First-principles data

Calculations on CaPtO3 in P6322, #182 with DFT (PBEsol) (remark: doubtful) yield a CBM effective mass of 1.78 m0.

With DFT (PBEsol), we obtain for PbCd3S4 in Cm a CBM effective mass of 0.37 m0.

With DFT (LDA), we obtain for Sr2CdGe2OS6 in P-421m a CBM effective mass of 0.24 m0.

With DFT (r2SCAN), we obtain for Cs2CaI3Cl in Immm, #71 a CBM effective mass of 0.36 m0.

With mTASK, we obtain for MgAl2SnAs4 in I-42m, #121 a CBM effective mass of 0.37 m0.

Calculations on Rb2CuAuCl2Br4 in I4/mmm, #139 with r2SCAN+SOC yield a CBM effective mass of 0.26 m0.

With BEEF-vdW, we obtain for HgZn3Te4 in Cm, #8 a CBM effective mass of 0.05 m0.

Calculations on ZnCdN12 in P1, #1 with DFT (r2SCAN) yield a CBM effective mass of 1.24 m0.

Calculations on YSc2N3 in P21/m, #11 with DFT (r2SCAN) (remark: doubtful) yield a CBM effective mass of 0.23 m0.

Calculations on At2Br in C2, #5 with rVV10 yield a CBM effective mass of 0.50 m0.

With EV93, we obtain for TiAuAl in F-43m, #216 a CBM effective mass of 0.64 m0.

Calculations on GaBAl3N5 in Cm, #8 with DFT (PBEsol) yield a CBM effective mass of 0.38 m0.